First-principles data

ordered In₀.₅Al₀.₅P (space group #156), under 2 GPa pressure; PET-OMat-S+D3(BJ) (machine-learned potential) (remark: without LO-TO splitting); highest optical phonon frequency at Γ 433 cm-1
Ga₄AlN₄As (space group #119); DFT-PBEsol; bulk modulus B0 149 GPa
CaInSeS (space group R3m); TM; ΔHf -1.18 eV atom⁻¹
AuGaI₄ (space group #82); DFT-HSE06; calculated band gap Eg 2.91 eV
K₂MgSnTe₄ (space group #121); DFT-PBEsol (remark: doubtful); εs 11.5
YAl₂ (space group #191), (0001) biaxial strain, ε = -2%; DFT-HSE06 (remark: without LO-TO splitting); highest optical phonon frequency at Γ 400 cm-1
MnAlO₃ (space group #148); DFT-r2SCAN (remark: not the ground state); magnetic moment 0.80 Bohr magnetons per atom
Th₂NSbO (space group #156); HISS; calculated lowest direct bandgap 0.571 eV
PbCdSSe (space group P63mc); DFT-PBEsol; direction-averaged hole mass mh (harmonic mean) 0.765 m0
AgZn2InS4 (space group I-42m); DFT-r2SCAN; a-axis lattice constant 5.587 Å; c-axis length 11.24 Å; ρ 4.561 g/cm³; average nearest-neighbour interatomic distance 2.389 Å
YInSi₂O₇ (space group #5); DFT-HSE06; mean atomic volume 12.4 Å3/atom
AlBAs₂ (space group #115); PET-OMAD-S+D3(BJ) (machine-learned potential); average lattice thermal conductivity at room temperature 77.03 W/(m K); phonon thermal conductivity perpendicular to the c-axis at room temperature 84.82 W/(m K); c-axis phonon thermal conductivity κph at room temperature 61.45 W/(m K); directionally averaged lattice thermal conductivity at room temperature without isotope scattering 78.00 W/(m K)
MoRuNiAl (space group #216), with the lattice vectors of TiRuNiAl; DFT-r2SCAN (remark: without LO-TO splitting); highest optical phonon frequency at Γ 324 cm-1
InHBr (space group #71); HISS; calculated band gap Eg 2.14 eV
CdAs₂ (space group #98), uniaxial [110] strain of -2.4%; PET-OMat-S (machine-learned potential); average lattice thermal conductivity at room temperature 2.041 W/(m K); phonon thermal conductivity perpendicular to the c-axis at room temperature 1.517 W/(m K); c-axis phonon thermal conductivity κph at room temperature 3.089 W/(m K); directionally averaged lattice thermal conductivity at room temperature without isotope scattering 2.051 W/(m K)
Ta₆CN₅ (space group #38); DFT-PBEsol; intrinsic resistivity at 300 K 19.4 μΩ cm